Simulation summary

* non-crystalline MoO3 bearing 4.1 surface OH per nm² as a stand-in for the native oxide of Mo metal in comparison with non-crystalline SiO2 bearing 4.1 surface OH per nm², initial uptake of tricarbonyl(trimethylenemethane)ruthenium with no inhibitor, precursor at 10 Pa: transition-state theory on optB88-vdW//r²SCAN+rVV10 (no better than guessing on published processes) (remark: r2SCAN+rVV10 missed its lab check on sticking probabilities; first steps on ideal surfaces, not a film's selectivity; one patch of a glass that a learned potential made; the limits are for a further step that takes 1 s or no time; the reference surface relaxed to a lower form; the slab has a lower form; this approach missed its lab check on selectivity; uptake on oxidised Mo may be too low) lower limit of log10 of the uptake rate on oxidized Mo over that on SiO2 at 250 °C -0.4, lower limit of log10 of the uptake rate on oxidized Mo over that on SiO2 at 350 °C -2.1, upper limit of lg(R_Mo,ox/R_SiO2) at T = 250 °C 1.8, upper limit of lg(R_Mo,ox/R_SiO2) at T = 350 °C 4.2